Simulation summary

NaNi4P3 (P4/mmm) | r2SCAN | electrons per atom (filled shells, Ni 3d) 8.9 | band centre from the Fermi level (filled shells, Ni 3d) -2.49 eV | electrons per atom (filled shells, P 3p) 3.9 | band centre from the Fermi level (filled shells, P 3p) -5.10 eV
Ti2PdCu3Al2 (P-4m2) | r2SCAN | electrons per atom (filled shells, Ti 3d) 3.0 | band centre from the Fermi level (filled shells, Ti 3d) -2.25 eV | electrons per atom (filled shells, Pd 4d) 9.3 | band centre from the Fermi level (filled shells, Pd 4d) -4.25 eV | electrons per atom (filled shells, Cu 3d) 9.7 | band centre from the Fermi level (filled shells, Cu 3d) -3.79 eV